Simulation summary

[r²SCAN] Gd3MnB7 (space group Cmcm), 155Gd Mössbauer spectrum: site-averaged isomer shift δIS (rel. to SmPd₃ source) = 0.38 mm/s
[r²SCAN] Pb₂ZrTiO₆ (space group I4mm): density of states effective mass for electrons = 2.3 mₑ, effective DOS Nc (T = 300 K) = 8.5e+19 per cm³, splitting between the lowest and second-lowest conduction bands = 0.17 eV, hole mass = 0.58 mₑ, density-of-states mass md* for holes = 1.0 mₑ, Nv at room temperature = 2.5e+19 per cm³
[r²SCAN] Ca₄La (space group R3̄m) (remark: metallic, and in good metals electrons carry most of the heat): K/G = 1.77, longitudinal wave velocity = 3.79 km s⁻¹, shear sound velocity = 2.15 km s⁻¹, average sound velocity = 2.39 km s⁻¹, θ_Debye = 204 K, κ_min = 0.37 W/m·K
[r²SCAN] KBiP₂S₆ (space group P2₁): modulus of rigidity = 9.3 GPa, Young's modulus E = 23.3 GPa, Poisson's coefficient ν = 0.26, mass density = 3.33 g/cm³, bulk modulus = 15.3 GPa, universal anisotropy index A^U = 1.1